DFT results

| Compound | Theory | Remark | Thermochemical threshold energy at 0 K [eV] |
|---|---|---|---|
| gas-phase dissociative electron attachment e⁻ + Rh(NMe2)3 → Rh(NMe2)2 + NMe2⁻ | PBE0-D3(BJ)//ωB97X-D3(BJ) | not checked against measurements | 2.00 |